First-principles data

reaction CO* → C* + O* on Mo(110) precovered with 2.3 acac per nm², 1.75 nm² cell, acac: acetylacetonate
functional: optB88-vdW//rev-vdW-DF2
remark: the same calculation in rev-vdW-DF2 missed its lab check on clean surfaces' barriers; the layer has a lower arrangement that the search missed
activation barrier from the adsorbed reactant: 0.70 eV
reverse activation barrier from the separately adsorbed products: 2.45 eV

reaction Ir(C2H4)2(Cp)* → Ir(C2H4)(Cp)* + C2H4* on Ir(111) precovered with 3.7 NH per nm², supercell area of 1.61 nm²
functional: r2SCAN+rVV10//rev-vdW-DF2
remark: the same calculation in rev-vdW-DF2 missed its lab check on clean surfaces' barriers; the layer has a lower arrangement that the search missed; the search may have missed a lower arrangement of the layer; a lower path, on which other bonds change too, may exist; DFT didn't follow the whole path
activation barrier from the adsorbed reactant: 1.83 eV
energy of the transition state relative to the gas-phase reactant: 0.68 eV

CH3CH2OH* dissociation to CH3CHOH* + H* on CH2CHCH2/Ru(0001) with 2.9 CH2CHCH2 species/nm², supercell area of 1.02 nm²
functional: optB88-vdW//rev-vdW-DF2
remark: the same calculation in rev-vdW-DF2 missed its lab check on clean surfaces' barriers
activation barrier from the adsorbed reactant: 0.94 eV
reverse activation barrier from the separately adsorbed products: 0.98 eV

the reaction MoOI4* → MoOI3* + I* on Si-terminated Mo5Si3(110)
functional: optB88-vdW//rev-vdW-DF2
remark: the same calculation in rev-vdW-DF2 missed its lab check
activation barrier from the adsorbed reactant: 0.05 eV
energy of the transition state relative to the gas-phase reactant: -4.35 eV

reaction SiH3N(CH3)2* → N(CH3)2* + SiH3* on Si-terminated IrSi(011) (axes b < a < c) precovered with 7.6 Cl per nm², supercell area of 1.57 nm²
functional: optB88-vdW//rev-vdW-DF2
remark: the same calculation in rev-vdW-DF2 missed its lab check on clean surfaces' barriers; it may split as it lands; the layer rearranges into a higher form than its reference, and a lower one may exist
activation barrier from the adsorbed reactant: 2.13 eV

the reaction (CH3)2NNH2* → N(CH3)2* + NH2* on Rh(111) precovered with 1.9 (EtCp) per nm², 1.57 nm² cell
functional: r2SCAN+rVV10//rev-vdW-DF2
remark: the same calculation in rev-vdW-DF2 missed its lab check on clean surfaces' barriers; the slab's lower magnetic state isn't used
activation barrier from the adsorbed reactant: 0.40 eV

reaction Ru(CH3C(O)CHC(CH2)O)(acac)* → Ru(acac)* + CH3C(O)CHC(CH2)O* on Al/Ru-terminated RuAl(110), acac: acetylacetonate
functional: RPBE//rev-vdW-DF2
remark: DFT didn't follow the whole path
activation barrier from the adsorbed reactant: 1.13 eV

cleavage of MoBr4* into MoBr3* + Br* on a tetragonal MoSi2(112) slab terminated by Si and pre-covered by 6.5 CH3 per nm², supercell area of 1.24 nm²
functional: r2SCAN+rVV10//rev-vdW-DF2
remark: the same calculation in rev-vdW-DF2 missed its lab check on clean surfaces' barriers; the surface itself rearranges; the layer rearranges into a higher form than its reference, and a lower one may exist; an adsorbed state may be short-lived; the layer has a lower arrangement that the search missed; may include a further rebuilding of the surface
activation barrier from the adsorbed reactant: 0.94 eV

the reaction Cu(P(CH3)3)(acac)* → Cu(acac)* + P(CH3)3* on Al/Cu-terminated θ-CuAl2(101), acac: acetylacetonate
functional: RPBE//rev-vdW-DF2
activation barrier from the adsorbed reactant: 0.34 eV
energy of the transition state relative to the gas-phase reactant: -0.55 eV

reaction TiF4* → TiF3* + F* on Al-terminated γ-TiAl(110) precovered with 3.7 CH3CH(CH2)CH3 per nm², supercell area of 1.37 nm²
functional: r2SCAN+rVV10//rev-vdW-DF2
remark: the same calculation in rev-vdW-DF2 missed its lab check on clean surfaces' barriers; the surface itself rearranges; may include a further rebuilding of the surface; the slab's lower magnetic state isn't used
activation barrier from the adsorbed reactant: 0.91 eV
energy of the transition state less that on the clean surface, both relative to the gas: 0.27 eV

SiHCl3* → SiHCl2* + Cl* step on Ni/Si-terminated NiSi(111) carrying 1.3 preadsorbed N,N'-diisopropylacetamidinate (iPr-amd) ligands per nm², 1.54 nm² cell, iPr-amd: N,N'-diisopropylacetamidinate
functional: rev-vdW-DF2
remark: this method missed its lab check on clean surfaces' barriers; a lower path, on which other bonds change too, may exist
activation barrier from the adsorbed reactant: 1.14 eV
reverse activation barrier from the separately adsorbed products: 2.43 eV
energy of the transition state relative to the gas-phase reactant: 0.66 eV

reaction Al(N(CH3)2)Cl* → Al(N(CH3)2)* + Cl* on Al/Cu-terminated η2-CuAl(001) (axes b < c < a)
functional: r2SCAN+rVV10//rev-vdW-DF2
remark: the same calculation in rev-vdW-DF2 missed its lab check
activation barrier from the adsorbed reactant: 0.81 eV

reaction Ni(CH3C(O)CHC(CH2)O)(acac)* → Ni(acac)* + CH3C(O)CHC(CH2)O* on Al-terminated NiAl(100), acac: acetylacetonate
functional: RPBE//rev-vdW-DF2
remark: the barrier may be far too high, as the path may not begin at the reactant's lowest pose
activation barrier from the adsorbed reactant: 0.53 eV

Hf(NH2)Br3* → Hf(HBr)(NH)Br2* on Hf/N-terminated HfN(100)
functional: rev-vdW-DF2
remark: this method missed its lab check
activation barrier from the adsorbed reactant: 3.06 eV

Co(CO)3(NO)* dissociation to Co(CO)2(NO)* and CO* on the Si-terminated CoSi2(111) surface at a precoverage of 8.1 Cl nm⁻², supercell area of 1.12 nm²
functional: rev-vdW-DF2
remark: this method missed its lab check on clean surfaces' barriers; the surface itself rearranges
activation barrier from the adsorbed reactant: 1.61 eV
energy of the transition state relative to the gas-phase reactant: 1.32 eV

the reaction Ti(CH3)2Cp2* → Ti(cyclo[CCHCHCHCH])(CH3)2(Cp)* + H* on Si-terminated C54-TiSi2(111) precovered with 13.2 H per nm², 1.82 nm² cell
functional: RPBE//rev-vdW-DF2
remark: the surface itself rearranges; the layer rearranges into a lower form than its reference; the layer has a lower arrangement that the search missed; counts from the reactant's rearranged layer; the top may be too high, as its layer is in a higher form than the reactant's; the search may have missed a lower arrangement of the layer; may include a further rebuilding of the surface; the reactant is unbound in this method, so this means little
activation barrier from the adsorbed reactant: 2.10 eV